Relaxed structures from a DFT study of a free-standing (001) film of 6 cation layers cut from polar orthorhombic (Pca21) Hf0.5Zr0.5O2; polar axis c, Hf and Zr in alternate planes, with 1 × (O replaced by 2 Cl) on each face per 26 Å² cell, faces named by its polarization as cut

They can include metastable forms, forms that only their symmetry keeps from distorting, and reference structures, such as a clean host or a free molecule. Many lattices were held, and may come from another functional. Learned potentials proposed many of the starting structures, and made any amorphous part.

A film (4 Cl, 6 Hf, 22 O and 6 Zr atoms), relaxed in r2SCAN+rVV10:
38
Lattice="5.0381 0 0 -0.0016 5.2489 0 0 0 31.3" pbc="T T F"
Cl 2.726 2.85 7.004
Cl 4.931 0.124 7.576
O 0.416 2.684 8.848
Zr 3.792 3.556 9.017
Hf 1.063 0.982 9.62
O 2.745 2.133 10.208
O 2.497 4.823 10.204
O 4.954 4.757 10.635
O 0.321 1.897 11.254
Hf 3.637 0.834 11.743
Zr 1.498 3.509 11.681
O 3.015 2.596 12.709
O 2.096 5.223 12.756
O 0.495 3.42 13.499
O 4.565 0.717 13.553
Zr 4.01 2.55 14.525
Hf 1.09 5.16 14.557
O 2.583 3.839 15.42
O 2.511 1.2 15.45
O 0.059 1.32 15.946
O 0.001 3.953 15.962
Zr 1.497 2.598 16.843
Hf 3.626 5.246 16.855
O 2.988 1.728 17.914
O 2.162 4.316 17.889
O 0.45 2.58 18.646
O 4.707 5.245 18.593
Hf 1.096 4.291 19.639
Zr 3.985 1.717 19.719
O 2.622 0.225 20.302
O 2.498 2.981 20.751
O 0.136 0.449 21.094
O 5.009 3.133 21.157
Hf 3.565 4.493 21.808
Zr 1.334 1.77 22.284
O 2.963 0.917 22.67
Cl 2.364 3.597 23.792
Cl 0.254 1.055 24.296
